Simulation summary

optB86b-vdW predicts that ScGaN2 (P3m1) (remark: doubtful: it includes the strain energy of another functional's geometry) has a ΔHf of -1.15 eV per atom.